First-principles data

Crystal, Symmetry, Functional, Result
In2AlGaS6, R3, PBEsol, density 4.376 g/cm^3; mean nearest-neighbor separation 2.444 Å; lattice constant a 6.340 Å; c-axis lattice parameter 16.97 Å; avg. 1NN shell distance (S site) 2.480 Å
SrGeCO, P3m1, PBEsol, density 4.876 g/cm^3; mean nearest-neighbor separation 2.040 Å; lattice constant a 3.473 Å; c-axis lattice parameter 6.138 Å; ⟨d⟩ from the Ge site to its 4 NNs 2.018 Å